Simulation summary

| Formula | Space group | Theory | Remark | Result |
|---|---|---|---|---|
| Ag6InBi | No. 25 | PET-MAD-S 1.6 (machine-learned potential) | without LO-TO splitting | highest optical phonon frequency at Γ 142 1/cm |
| BaFe2PBi | No. 107 | MACE-MPA-0 (machine-learned potential) | - | enthalpy of formation -0.36 eV atom⁻¹ |